First-principles data

With DD-PBE0 on HSE06 geometries, we obtain for an oxygen self-interstitial paired with titanium on the indium site in cubic indium oxide (charge 0, spin 1/2, on the In site with 6 O at a mean 2.19 Å, about C1 symmetry, nucleus: In with 6 O at 2.13 to 2.25 Å, 3.03 Å from the atom with the most spin) (remark: this charge is never the stable one) a quadrupolar coupling constant C<sub>Q</sub> of ¹¹⁵In of 139 MHz and a Voronoi spin population of the atom of -0.003 electrons.
With r2SCAN on HSE06 geometries, we obtain for an indium vacancy defect in IGZO (No. 10) (Ga and Zn ordered in rows, charge -1, spin 1, on the In site with 6 O at a mean 2.19 Å, about C2h symmetry, nucleus: In with 6 O at 2.12 to 2.28 Å, 3.98 Å from the atom with the most spin, mean of 2 alike) (remark: this charge is never the stable one) a quadrupolar coupling constant C<sub>Q</sub> of ¹¹⁵In of -129 MHz and a Voronoi spin population of the atom of -0.001 electrons.